Ga2O3 (R-3) by r2SCAN => shear modulus 93.7 GPa, Young's modulus 242 GPa, Poisson ratio 0.29, density 6.17 g/cm³, hydrostatic bulk modulus 185 GPa, universal anisotropy index 0.64; vs expt.: Ga2O3 (alpha, R-3c): density 6.44 g/cm³; Ga2O3 (β, C2/m): shear modulus 88 GPa (single crystal), Young's modulus 228 GPa (single crystal), Poisson's ratio 0.295 (Voigt average from measured single-crystal stiffnesses), bulk modulus 185 GPa (Voigt average from measured single-crystal stiffnesses)
TcBr$_2$ (C2/m) by r2SCAN+rVV10 => shear modulus 9.3 GPa, Young's modulus 24.4 GPa, Poisson ratio 0.31, density 5.30 g/cm³, hydrostatic bulk modulus 16.9 GPa, universal anisotropy index 8.7